DFT results

formula; symmetry; functional; remark; result
V2CrMn3 intermetallic; P4/mmm; DFT-r2SCAN; -; "C11 202 GPa; C12 35.2 GPa; C13 38.3 GPa; C33 212 GPa; C44 88.4 GPa; C66 86.5 GPa"
Ti10AuSb5; I422; DFT-r2SCAN; -; "NN Au–Sb separation 2.66 Å; shortest Ti–Ti bond length 2.66 Å; NN Ti–Sb separation 2.77 Å"
silver iron iodide Ag2FeI4; I-42m; r2SCAN+U+rVV10; -; "NN Fe–I separation 2.66 Å; NN Ag–I separation 2.82 Å"
ZrTe6Cl6; Pbcm; r2SCAN+rVV10; -; E_form -1.00 eV per atom
strontium nickel aluminum germanide Sr2Ni4AlGe3; P-4m2; DFT-r2SCAN; -; "volume-specific absorption cross-section σ_abs/V of a small sphere in H₂O (400–700 nm) 29 μm²/μm³; volume-specific absorption cross-section σ_abs/V of a small sphere in H₂O (700–1350 nm) 6.3 μm²/μm³"
cubic titanium pyrophosphate; Pa-3; DFT-r2SCAN; -; me* 1.80 m_e
CaCrMnC2; I-4m2; DFT-r2SCAN; -; average volume per atom 13.0 Å³/atom
Ba2In; I4/mmm; DFT-r2SCAN; -; "G 8.9 GPa; elastic modulus 22.0 GPa; Poisson's ratio 0.24; density 4.42 g/cc; inverse volume compressibility 13.6 GPa; AU 0.88"
RbBaScSi3O9; P21/c; DFT-r2SCAN; -; "n(Si 3p) per atom summed over filled states 0.9; mean energy of the filled silicon 3p states measured from the valence band edge -3.98 eV; n(O 2p) per atom summed over filled states 5.2; mean energy of the filled oxygen 2p states measured from the valence band edge -2.17 eV"
Sr2Pd4AuSn3 intermetallic; P-4m2; DFT-r2SCAN; -; ρλ product along the least favorable axis 27.7 ×10⁻¹⁶ Ω m²
YSF (yttrium fluorosulfide); P63/mmc; DFT-r2SCAN; -; me* 0.73 m_e
ordered Sr0.25Ca0.75RuO3; Pm; DFT-r2SCAN; -; bulk modulus K 193 GPa
CaSc5In3; P63/mcm; DFT-r2SCAN; -; local magnetic moment on In -0.04 μB
ordered LaGa1.5Al1.5; P-6m2; DFT-r2SCAN; -; "L* 84; CIELAB red-green coordinate a* 1; b* value 4; chroma (C*ab) 5"
Mg2Rh3Ga intermetallic; P-3m1; DFT-r2SCAN; -; bulk modulus K 157 GPa
ordered K1.5Li0.5PbO3; C2/m; DFT-r2SCAN; -; electronic band gap at the r2SCAN level without SOC 2.02 eV
calcium scandium palladium germanide CaSc2Pd4Ge4; Immm; DFT-r2SCAN; -; mean imaginary part of the interband dielectric function from 800 to 2500 nm 21
indium tin selenide In2SnSe4; C2/m; r2SCAN+rVV10; -; "mean Bader charge on indium atoms 1.22 e; mean Bader charge on tin atoms 1.00 e; mean Bader charge on selenium atoms -0.86 e"
potassium promethium oxide KPmO2; R-3m; DFT-r2SCAN; -; "electron eff. mass (ab plane) 0.70 m_e; me* along c 0.69 m_e"
C20H20Cl2MnN4O2; P-1; r2SCAN+rVV10 shifted to the HSE06 gap; -; "optical absorption edge at 1 μm⁻¹ (direct transitions only) 2.77 eV; calculated energy difference ΔE (absorption onset minus band gap) 0.02 eV; optical absorption edge at 10 μm⁻¹ (direct transitions only) 4.78 eV; coefficient of direct absorption for 589 nm light 0.00 per μm; η_max of an ideal 0.5 μm thick solar cell (direct transitions only) 2.7 %"
Y12Co6Cu intermetallic; Im-3; DFT-r2SCAN; -; "local magnetic moment on Y -0.09 μB; local magnetic moment on Co 0.91 μB; local magnetic moment on Cu 0.18 μB"
VS2Br2; C2/m; r2SCAN+rVV10; -; "energy above hull (E_hull) 27 meV per atom; crystal binding energy relative to isolated atoms 3.63 eV per atom; density 3.93 g/cc"
Mn2RhPd intermetallic; Cmmm; DFT-r2SCAN; -; "mean Bader charge on manganese atoms 0.77 e; mean Bader charge on rhodium atoms -0.82 e; mean Bader charge on palladium atoms -0.73 e"
Y6NiRu; Pmc21; DFT-r2SCAN; -; "ωp 1.47 eV; rms band velocity at the Fermi level 1.40 ×10⁵ m/s; product of electrical resistivity ρ and carrier mean free path λ 34.9 ×10⁻¹⁶ Ω m²; minimum unscreened plasma frequency 1.39 eV; largest intraband plasma frequency 1.61 eV; ρ0λ along the best axis 30.7 ×10⁻¹⁶ Ω m²"
Fe3(SO4)4·2H2O; P21/c; r2SCAN+U; -; "C11 130 GPa; C12 29.6 GPa; C13 48.4 GPa; C22 80.4 GPa; C23 27.7 GPa; C33 109 GPa"
Ca3Bi5 intermetallic; I-4m2; r2SCAN+rVV10; metallic, and in good metals electrons carry most of the heat; "B/G 4.65; longitudinal acoustic velocity 2.64 km s⁻¹; transverse speed of sound 1.08 km s⁻¹; Debye sound velocity vD 1.22 km s⁻¹; T_Debye 117 K; theoretical minimum κL 0.27 W/m-K"
BaY2PdO5; P4/mbm; DFT-r2SCAN; -; "zz component of the Ba electric-field-gradient tensor in its principal axis system -8.32 ×10²¹ V/m²; EFG asymmetry (Ba) 0.00; magnitude of the Ba quadrupole coupling constant 47.5 MHz; highest-frequency Ba NQR line 23.7 MHz; zz component of the Y electric-field-gradient tensor in its principal axis system 5.16 ×10²¹ V/m²; EFG asymmetry (Y) 0.02"
PdPt intermetallic; I41/amd; DFT-r2SCAN; -; "unscreened Drude plasma frequency ħω_p 6.43 eV; lowest unscreened intraband plasma energy over electric-field directions 5.94 eV; Q_LSP (−ε′/ε″) at 633 nm 1.0; absorptance averaged over the solar spectrum in the opaque limit 23 %; visible transmittance T_vis at a film thickness of 10 nm 19 %; spectral width of the hyperbolic regime 0.00 eV"
Mg(H2PO4)2·2H2O; P21/c; r2SCAN+SOC; -; "valence-band spin splitting 0.00 meV; VB spin-splitting coefficient α 0.00 eV Å; CB spin splitting 0.00 meV; spin-splitting parameter α of the conduction band 0.00 eV Å"
Sr7CaMn3Ti5O24; Cm; r2SCAN+U; -; "NN Mn–O separation 1.89 Å; NN Ti–O separation 1.92 Å; NN Ca–O separation 2.52 Å; NN Sr–O separation 2.59 Å"
TaMn2Al5 intermetallic; I4/mmm; DFT-r2SCAN; -; density of states at the Fermi energy 0.51 per eV per atom
Sr2Pd4AlSn3 intermetallic; P-4m2; DFT-r2SCAN; -; average volume per atom 22.5 Å³/atom